We ran ωB97M-V/C-PCM//B3LYP-D4 on the aqueous cleavage of the Si-Cl bond of Si(OH)3-Cl by HF (3 further explicit waters, etchant at 1 mol/L, direct path with no adduct) (remark: this method missed its lab check; the change with temperature is unreliable) and found that its log10 of the per-bond transition state theory rate in s⁻¹ at 80 °C in 1 M etchant is 4.0.